First-principles data

CuFNaO (Pmmm, no. 47) was studied in DFT-r2SCAN, where its net moment equals 0.0 μB per atom.
RbRhSn₃ (P6₃/mmc, no. 194) was studied in r²SCAN+rVV10, where its shear modulus equals 38 GPa and its Young's modulus equals 92 GPa.
CsF₄Fe (P4/nmm, no. 129) was studied in r²SCAN+U, where its volume equals 17 Å³ per atom.
pyrochlore La₂O₇Ti₂ was studied in DFT-r2SCAN, where its energy of formation equals -3.6 eV per atom.
Within DFT-HSE06, SrCa3Pb2 (I-42d) is found to have a calculated least direct gap of 1.05 eV.
Li4Fe2Ti2O9 (Cmmm) (compare: mixture) was studied in RPBE against the same mixture, where its energy in RPBE above the mixture of its competing phases equals 55 meV per atom.
Within DFT-PBE, CePt₂Si₂ (P4/nmm, no. 129) is found to have a volume of 18 Å³ per atom.
Within DFT-r2SCAN, Ca₂HfO₆Th (P2₁/c, no. 14) is found to have a volume of 14 Å³ per atom.